Computed values

tetragonal B2BaF8 (space group P422) by r²SCAN → total magnetic moment per atom 0.00 μB/atom
tetragonal MgMn3Te4 (space group P-4m2) by r2SCAN+rVV10 → total magnetic moment per atom 0.00 μB/atom
PaO2F (space group P3m1) by r2SCAN+rVV10 → total magnetic moment per atom 0.00 μB/atom
orthorhombic Be2Eu2LaSi4 (space group Amm2) by r²SCAN → total magnetic moment per atom 1.66 μB/atom
MoH (space group F-43m) by r²SCAN → total magnetic moment per atom 0.00 μB/atom
monoclinic IInS3Ta (space group P2_1) by r2SCAN+rVV10 (remark: the magnetic order is undecided) → total magnetic moment per atom 0.11 μB/atom
Ra2FeO4 (space group I4/mmm) by r²SCAN (remark: the magnetic order is undecided) → total magnetic moment per atom 0.56 μB/atom
TiOsAs (space group P4/nmm) by r2SCAN+rVV10 → total magnetic moment per atom 0.00 μB/atom
tetragonal B2CNi2Th (space group I4/mmm) by r²SCAN → total magnetic moment per atom 0.00 μB/atom
orthorhombic Cu2F7K3 (space group Immm) by HSE06 → total magnetic moment per atom 0.00 μB/atom
tetragonal F2FeHgO (space group I4_122) by r2SCAN+U → total magnetic moment per atom 0.00 μB/atom
rhombohedral Ca2ILa2N3 (space group R-3m) by HSE06 → total magnetic moment per atom 0.00 μB/atom
rhombohedral ScSe2Tl (space group R-3m) by r2SCAN+rVV10 → total magnetic moment per atom 0.00 μB/atom
CrB-type HfAl (space group Cmcm) by r²SCAN → total magnetic moment per atom 0.00 μB/atom
Na2W2O7 (space group I-4m2) by r2SCAN+U → total magnetic moment per atom 0.00 μB/atom
LuPS (space group P21/m) by r²SCAN → total magnetic moment per atom 0.00 μB/atom
cubic AlO6Pb2Sb (space group Fm-3m) by r2SCANh → total magnetic moment per atom 0.00 μB/atom
trigonal AlClLa (space group P-3m1) by r2SCAN+rVV10 → total magnetic moment per atom 0.00 μB/atom
orthorhombic Cr2MgMn2O8 (space group Imm2) by r2SCAN+U → total magnetic moment per atom 0.00 μB/atom
Cu2ZnSiS4 (space group Pmn21) by r²SCAN → total magnetic moment per atom 0.00 μB/atom
CrF3 (space group Fddd) by r2SCAN+U → total magnetic moment per atom 0.00 μB/atom
KVO2 (space group Pna21) by r²SCAN → total magnetic moment per atom 0.50 μB/atom
ZrCrRh6C (space group F-43m) by PBE → total magnetic moment per atom 0.25 μB/atom
rhombohedral Be5SnTa3 (space group R3m) by r²SCAN → total magnetic moment per atom 0.00 μB/atom